Ti at the Σ19 (331)[1-10] symmetric tilt grain boundary in fcc Al, one solute atom per 0.87 nm² / DFT (PBEsol) (remark: only its sign in r2SCAN was checked against measurements; may depend on the cell's size) / Rice-Wang change in the work of separation per solute atom (negative if embrittling) (solute at its most stable site on either fracture surface) 0.01 eV
Rh solute atom at the Σ3 (111) symmetric tilt grain boundary about [1-10] in fcc Cu, one solute atom per 0.66 nm² / DFT (r2SCAN) (remark: only its sign was checked against measurements) / Rice-Wang change in the work of separation per solute atom (negative if embrittling) (solute at its most stable site on either fracture surface) 0.07 eV / change in the work of separation per area (solute at its most stable site on either fracture surface) 0.02 J/m²